| Formula | Case | Theory | Remark | kB T² d ln k/dT for the reaction from the adsorbed state at 400 °C [eV] | lg(A/s⁻¹) for the forward reaction of the adsorbed reactant, T = 400 °C | log10 k_fwd (k_fwd in s⁻¹, adsorbed reactant) at 400 °C | log10 of the reverse rate constant in s⁻¹ at 400 °C | log10 of the reaction probability at 400 °C |
|---|---|---|---|---|---|---|---|---|
| a-SiO2 (4.1 OH/nm²) | reaction O-H* + MoO2Cl2 → O-MoO2Cl* + HCl at a full inhibitor layer of butanoic acid (bound by nPrCOOH + OH* → C4H7O2* + H2O; 3.4 per nm²), less one molecule per cell,, 1.45 nm² supercell, gas pressure 10 Pa | transition-state theory on r2SCAN+rVV10 | not checked against measurements; one patch of a glass that a learned potential made; the slab has a lower form; with estimated vibrations | 0.41 | 13.2 | 10.2 | 11.8 | -2.1 |